We ran r2SCAN on LaLu(BO3)2 in P-1 and found that its shear modulus is 46 GPa and its modulus of elasticity is 118 GPa.
We ran r²SCAN+rVV10 on magnesium cyanamide in I-42d and found that its shear modulus is 140 GPa and its modulus of elasticity is 354 GPa.
We ran r²SCAN+rVV10, without spin-orbit coupling, averaged at 300 K, over all directions on CsTl<sub>3</sub>Mo<sub>2</sub>O<sub>8</sub> in P-3m1 and found that its average effective mass of holes is 3.06 mₑ.
When Li<sub>3</sub>B<sub>13</sub>N<sub>13</sub> in Pm is calculated with r²SCAN+rVV10, the crystallographic density D<sub>x</sub> is 2.20 g/cm3, the energy relative to competing phases is 24 meV atom⁻¹, the atomization energy per atom is 6.40 eV atom⁻¹ and the electronic density of states at the Fermi level N(E<sub>F</sub>) is 0.03 per eV per atom.
We ran r2SCAN on the (100) surface of Hf3N4 in Fd-3m and found that its surface formation energy is 1.36 J m⁻².
We ran r2SCAN on Ba<sub>3</sub>PO<sub>2</sub>N<sub>2</sub>F in C2/c and found that its cell volume per atom is 17.0 Å³/atom.
We ran r²SCAN+U+rVV10 on a (01-18)-oriented surface of AgFe(CO<sub>3</sub>)(SeO<sub>3</sub>) in R3 (remark: perhaps lowered by a distortion) and found that its surface formation energy is 0.59 J m⁻².
We ran r²SCAN+rVV10 on CsYS<sub>2</sub> (10-14) in R-3m and found that its surface formation energy is 0.47 J m⁻².
We ran r²SCAN+rVV10 on an Ag interstitial (Ag<sub>i</sub>) in Cd<sub>9</sub>Te<sub>7</sub>Se<sub>2</sub> in P-4m2 and found that its relaxation volume of one Ag interstitial is 21.1 Å3 and its difference in total cell magnetic moment (with minus without one interstitial Ag atom) is 0.00 Bohr magnetons.
When the (211) surface of Cu2HgO4 in I41/a is calculated with r²SCAN+U+rVV10, the E<sub>vac</sub> − E<sub>F</sub> is 6.28 eV.
We ran r²SCAN+rVV10 on DyMoO<sub>4</sub>Br in P-1 and found that its shear modulus is 26 GPa and its modulus of elasticity is 69 GPa.
When Sr<sub>3</sub>MoO<sub>6</sub> in P2<sub>1</sub>/c is calculated with r2SCAN, the bulk modulus B<sub>0</sub> is 116 GPa.
We ran r²SCAN+U+rVV10 on BaCu<sub>3</sub>O<sub>4</sub> in Cmmm and found that its largest local moment is 0.62 Bohr magnetons and its μ_0M_s is 0.00 T.
We ran r²SCAN+U on Li<sub>2</sub>FeAlO<sub>4</sub> in I-4 and found that its largest local moment is 3.80 Bohr magnetons, its μ_0M_s is 0.00 T and its min(E<sub>non</sub>-FM) − E<sub>FM</sub> is -2 meV per magnetic atom.
When Ru<sub>3</sub>B<sub>2</sub> (10-11) in P6<sub>3</sub>/mmc is calculated with r2SCAN, the surface formation energy is 2.85 J m⁻².
When SrYCu<sub>4</sub> in C2/m is calculated with r2SCAN, the crystallographic density D<sub>x</sub> is 6.20 g/cm3, the atomization energy per atom is 3.69 eV atom⁻¹ and the electronic density of states at the Fermi level N(E<sub>F</sub>) is 0.541 per eV per atom.
When CsMgBeAl<sub>7</sub>V<sub>2</sub>O<sub>18</sub> in R3m is calculated with r2SCAN, the ΔH<sub>f</sub> is -3.03 eV atom⁻¹.
When As23Te2S24Br23 in P1 is calculated with HSE06+D3, the calculated bandgap energy is 1.69 eV.
We ran r2SCAN on Y2Be3Si5 in P-3m1 and found that its cell volume per atom is 17.3 Å³/atom.
We ran r2SCAN on CsTa6C3Se6 in P-31m, #162 and found that its crystallographic density D<sub>x</sub> is 8.22 g/cm3, its energy relative to competing phases is -11 meV atom⁻¹, its atomization energy per atom is 6.38 eV atom⁻¹ and its electronic density of states at the Fermi level N(E<sub>F</sub>) is 0.31 per eV per atom.
When ZnIn<sub>2</sub>TiO<sub>6</sub> in R3 is calculated with r²SCAN+rVV10, the ΔH<sub>f</sub> is -2.25 eV atom⁻¹.
When VMn5Sn10Sb2 in F222 is calculated with r²SCAN+rVV10, the calculated bandgap energy is 0.00 eV.
We ran r²SCAN+rVV10 on the (010) surface of Zn5In4As4Te5 in Imm2 and found that its VBM depth below vacuum is 5.20 eV.
When the (331) surface of TiRuTe in F-43m is calculated with r2SCAN (remark: may be polar), the surface formation energy is 1.59 J m⁻².